DFT results

r2SCAN run on CoSrB in No. 129 finished: net magnetic moment = 0.0 μB/atom
r2SCAN run on Ti₃HfN₄ in No. 166 finished: net magnetic moment = 0.0 μB/atom
r2SCAN run on PtNi₄U in No. 216 finished: net magnetic moment = 0.0 μB/atom
r2SCANh run on Mg27TeSe26 in Fm-3m finished: net magnetic moment = 0.0 μB/atom
r2SCAN run on Ru₂AlO₆ in No. 150 (remark: the magnetic order is undecided) finished: net magnetic moment = 0.0 μB/atom
r2SCAN run on HfAg in Cmcm (remark: the magnetic order is undecided) finished: net magnetic moment = 0.0 μB/atom
PBE0 run on Lu3TaO7 in C2221 finished: net magnetic moment = 0.0 μB/atom
r2SCAN+D3 run on 3R-NbSe₂ in No. 160 (remark: the magnetic order is undecided) finished: net magnetic moment = 0.3 μB/atom
r2SCAN+rVV10 run on InCu₂BSe₄ in No. 121 finished: net magnetic moment = 0.0 μB/atom
r2SCAN+U run on lyonsite-type Mo₃Zn₂Li₂O₁₂ finished: net magnetic moment = 0.0 μB/atom
r2SCAN run on Co8Sn in I4/mmm finished: net magnetic moment = 1.6 μB/atom
r2SCAN run on Zr₄Sc₃N₈ in No. 2 finished: net magnetic moment = 0.0 μB/atom
r2SCANh run on In₂Au₂Sr in No. 62 finished: net magnetic moment = 0.0 μB/atom
r2SCAN+rVV10 run on SnY₂Se in No. 141 finished: net magnetic moment = 0.0 μB/atom
PBEsol run on WLa₆O₁₂ in No. 148 finished: net magnetic moment = 0.0 μB/atom
r2SCAN run on CoIr5 in Cmmm finished: net magnetic moment = 0.0 μB/atom
r2SCAN run on Cu₂YSb₂ in No. 63 finished: net magnetic moment = 0.0 μB/atom
r2SCAN+rVV10 run on AlV4Te8 in F-43m finished: net magnetic moment = 0.5 μB/atom
r2SCAN run on Er₂O₂Se in No. 164 (remark: 4f moments left out) finished: net magnetic moment = 0.0 μB/atom
r2SCAN run on CaAg2Ga in Pnma finished: net magnetic moment = 0.0 μB/atom
r2SCAN+rVV10 run on Au₂O₇Se₂ in No. 32 finished: net magnetic moment = 0.0 μB/atom
r2SCAN run on tetragonal scheelite VBiO₄ in No. 88 finished: net magnetic moment = 0.0 μB/atom
r2SCAN+D4 run on Bi2AsSe2 in C2/m finished: net magnetic moment = 0.0 μB/atom
r2SCANh run on Cu₃Sr₆N₅ in No. 105 finished: net magnetic moment = 0.0 μB/atom
vdW-DF-cx run on GaNi₂Ba₂ in No. 166 finished: net magnetic moment = 0.0 μB/atom
r2SCAN run on Zr3O2 in R-3c finished: net magnetic moment = 0.0 μB/atom
r2SCAN+D4 run on GeSb₂Se₄ in No. 160 finished: net magnetic moment = 0.0 μB/atom
PBEsol run on Zr₅Ge₃ in No. 193 finished: net magnetic moment = 0.0 μB/atom
r2SCAN run on Al₄Fe₈Er in No. 139 (remark: 4f moments left out) finished: net magnetic moment = 1.5 μB/atom
r2SCAN run on AlZn₂Ti₅ in No. 123 (remark: the magnetic order is undecided) finished: net magnetic moment = 0.1 μB/atom
PBEsol run on AlTi₄ in No. 74 finished: net magnetic moment = 0.0 μB/atom
r2SCAN+U run on CrF3 in R-3c finished: net magnetic moment = 0.0 μB/atom